First-principles data

Task: estimate the DD-r2SCAN + one-dimensional multiphonon theory with HSE06 coupling result for the Sc_Al-H_i complex in wurtzite AlN (P6_3mc) (total magnetic moment 0 μB for q = +1 and 1 μB for q = 0, metastable configuration at q = 0) (remark: one charge is never the lowest (negative U); from an extrapolated curve; such values missed their lab check badly, and real capture can be far faster).
Answer: direct multiphonon electron capture cross-section at 300 K, charge state +1 4e-14 cm²

Task: estimate the rev-vdW-DF2 result for HI adsorbed on Mo(110) precovered with 1.1 PhMe per nm² (1.75 nm² cell).
Answer: minimum adsorbate–surface I–Mo distance 2.81 Å and I-H bond length of the adsorbed species 1.78 Å

Q: What does LAK on r2SCAN geometries give for an O atom (bonded to 1 In and 3 Zn at 1.92 to 2.14 Å) in amorphous 5:1:6 indium-gallium-zinc oxide (melt-quench model no. 7, without defects) (remark: such values missed their lab check; a learned potential made the glass; the sign means little, as η is near 1)?
A: The oxygen-17 quadrupolar coupling C_Q is -1.89 MHz.

Task: estimate the hybrid DFT (HSE06) result for interstitial P in bixbyite In2O3 (Ia-3) (charge +5) (remark: rough, as an atom is too loosely held to be harmonic).
Answer: minimum principal value of the onsite force-constant tensor Φii of the phosphorus atom 57.4 eV/Å², intermediate principal on-site spring constant k_mid of phosphorus 63.4 eV/Å² and on-site force constant of P along the stiffest direction 68.2 eV/Å²

Task: estimate the ωB97M-V/C-PCM//B3LYP-D4 result for the aqueous cleavage of the Si-O bond of SiF3-OAl(OH)3⁻ (a cluster model of a silicate of Al) by F⁻ (associative pathway, 3 additional explicit waters, etchant concentration 1 mol/L) (remark: this method missed its lab check; continuum solvation is poor at so high a charge; includes the metal's uptake of water; the metal may hold too few waters; forms with a further bridge, which can be much lower, were left out).
Answer: ΔG‡ of TS4 (Si–O bond scission) measured from the separated reactants at 25 °C 35.5 kJ mol⁻¹ and G(product complex) − G(separated reactants) at 25 °C 8.5 kJ mol⁻¹

Q: What does r2SCAN+rVV10 give for the reaction NH3(g) → NH2* + H* (dissociative adsorption; NH2 goes to the In atom and H to the N atom) at two bonded surface atoms (bare In and bare N) on clean InN(11-20) surface (1.40 nm² slab cell) (remark: not checked against measurements)?
A: The E_ads before reaction (negative = bound) is -1.56 eV and the E(product) − E(separated reactants) is -1.38 eV.

Task: estimate the harmonic transition-state theory on rev-vdW-DF2 result for the reaction Rh(MeCp)(chd)* → Rh(MeCp)* + chd* on Rh(111) precovered with 10.2 H per nm² (1.57 nm² cell, chd: 1,3-cyclohexadiene) (remark: this method missed its lab check on clean surfaces' barriers; any barrier to entering the layer is left out; the saddle is mainly another motion than the bond's breaking; may be too fast, as any rise to the separated fragments isn't counted).
Answer: common logarithm of the reaction probability per surface collision from the gas phase at 300 °C, layer blocking not included -5.8

Q: What does RPBE on rescaled PBEsol geometries give for a (3-1-20)-oriented Co surface (P6_3/mmc) (unreconstructed stepped surface, (10-10) terraces with closely spaced top two planes, edge termination second lowest in PBEsol energy, with 5-fold coordinated Co as its least coordinated atom) (remark: not checked against measurements)?
A: The workfunction is 4.06 eV.
As measured, Co (phase not stated) has a work function of 5 eV (clean surface in vacuum).